Q: What does HSE06 on r2SCAN geometries give for an O atom (bonded to 1 In and 2 Ga; 3.36 Å from the defect) at an O vacancy holding one H (charge -1; as H on metal; the missing O was bonded to 1 In and 2 Ga; nearest metals Ga at 1.6 Å, In at 1.7 Å, Ga at 2.1 Å, Ga at 3.2 Å and Ga at 3.8 Å) in a-In-Ga-O (cation ratio In:Ga = 1:2) (remark: such values missed their lab check; a learned potential made the glass; metals trap two of the electrons, and in HSE06 such forms are almost never as stable as charge +1)?
A: The quadrupole coupling C_Q of ¹⁷O is 5.21 MHz.

Task: estimate the PBEsol on HSE06 geometries result for the Hf–N complex (Hf_Al–N_O) in sapphire (Al2O3) (charge +1, spin 1/2, about C1 symmetry, nucleus: O with 3 Al at 1.85 to 2.02 Å and 1 Hf at 1.97 Å, 4.06 Å from the atom with the most spin).
Answer: isotropic ¹⁷O hyperfine coupling a -4.12 MHz, axial ¹⁷O hyperfine coupling b (A∥ = a + 2b) -4.39 MHz, quadrupole coupling eQVzz/h of ¹⁷O 2.04 MHz and net spin on the atom (in its Voronoi cell) 0.025 electrons